Simulation summary

BEEF-vdW predicts that a sodium atom occupying a niobium lattice site in palmierite-type Ba3Nb2O8 (1 out of 4) has a net spin moment of the cell of 4 μB and a largest spin moment on one atom of 0.828 μB.
r2SCAN+D3(BJ) predicts that KS2Ti(11-20) [R3m, rhombohedral] (3.5 Å slab) has a work function of 3.04 eV.
HSE03 gives Al2As3Ga3N2 [R3m, rhombohedral] a density of states within about 0.2 eV of the Fermi level of 0.066 states/eV per atom.
SevenNet-0 (machine-learned potential) gives CCaFO3Rb(11-20) [P-6m2, hexagonal] (7.7 Å slab) a surface energy of 0.41 J/m².
DFT-r2SCAN gives Li2SiZn(110) [F-43m, cubic] (4.2 Å slab) (remark: doubtful: it includes the strain energy of another functional's geometry) a surface energy of 0.69 J/m².
OFR2 predicts that RuSc4Zn(101) [P4/mmm, tetragonal] (12.4 Å slab) has a work function of 3.01 eV.
DFT-r2SCAN predicts that KNa2YBr5Cl [P1] has a volume of 32.2 Å³ per atom.
HISS predicts that Ag4Mg2Sr(100) [I4/mmm, tetragonal] (10.7 Å slab) (remark: doubtful) has a density of states within about 0.2 eV of the Fermi level of 0.393 states/eV per atom.
DFT-r2SCAN gives Al2As4BGa [Pmm2, orthorhombic] a lattice constant a of 3.835 Å, a lattice constant b of 7.720 Å and a lattice constant c of 5.511 Å.
DFT-r2SCAN predicts that a lithium atom occupying a magnesium lattice site (site 4 of 4) in Ba3Mg8Sr [R3m, rhombohedral] (1 out of 32) has a density of states within about 0.4 eV of the Fermi level of 0.833 states/eV per atom.
DFT-PBEsol gives the (110) surface of Zr4CN3 [P4/mmm] (9.2 Å film) a density of states within about 0.2 eV of the Fermi level of 0.314 states/eV per atom.
DFT-r2SCAN gives Cd3Y3Au2Ag [P-62m] a density of states within about 0.4 eV of the Fermi level of 0.634 states/eV per atom, a shear modulus (Hill average) of 25.60 GPa, a Young's modulus (Hill average) of 69.69 GPa, an elastic constant C11 of 118.1 GPa, an elastic constant C12 of 64.59 GPa and an elastic constant C13 of 76.33 GPa.
OFR2 gives a lanthanum atom occupying an yttrium lattice site in Ga2Mg3PdY3 [P31m, trigonal] (1 out of 9) a density of states within about 0.4 eV of the Fermi level of 0.722 states/eV per atom.
PET-OMat-S (machine-learned potential) gives Cr2Pd6Ni [Fmmm] (remark: not the ground state) a formation energy of -0.05 eV per atom.
DFT-HSE06 predicts that the neutral gold vacancy in Au2ORb4 [C2/m, monoclinic] (35-atom supercell, referenced to the pure elements) (remark: doubtful: it includes the strain energy of another functional's geometry) has a formation energy of 0.50 eV.
DFT-HSE06 predicts that a gold atom occupying a vanadium lattice site in Ca3V2O8 (tricalcium divanadate) [C2/m, monoclinic] (1 out of 8) has a computed widest gap near the Fermi level of 2.093 eV, a computed gap between filled and empty levels of 1.803 eV, a net spin moment of the cell of 2 μB and a largest spin moment on one atom of 0.683 μB. In experiments on undoped Ca3V2O8 (R3c), the optical gap is 3.5 eV (fundamental absorption boundary, optical absorption).